Calculated properties

crystal; system; theory; remark; result
Si(111) with a full layer of F, one on each top Si atom; etch step (*Si)3Si• + HBr(g) → (*Si)3SiBr + H(g) (the dangling bond taking Br from HBr), 1.15 nm² slab cell; r2SCAN+rVV10; "this method missed its lab check on barriers; semilocal DFT tends to lower or remove radicals' barriers"; "reaction barrier with respect to the adsorbed reactant 0.57 eV; saddle-point energy relative to the separated reactants 0.30 eV; energy barrier of the back reaction from the adsorbed products 0.04 eV; E_a,overall (largest rise from any state to a later one, incl. desorption) 0.57 eV"
amorphous SiO2 surface bearing 4.1 OH groups per nm²; "reaction C8H11O2Si* + H* → C6H6 + C2H6O2Si* at a full inhibitor layer of trimethoxy(phenyl)silane (bound by SiPh(OMe)3 + H* → SiC8H11O2* + CH4O; 2.1 per nm²), in-plane cell area 1.45 nm²"; ωB97M-V//r2SCAN+rVV10; "r2SCAN+rVV10 missed its lab check on layers' densities and losses; one patch of a glass that a learned potential made; the slab has a lower form"; "activation energy 1.82 eV; ΔE_r (products adsorbed on the surface) -0.95 eV; reaction energy to the separated products -0.43 eV; desorption energy of the gaseous by-product 0.52 eV"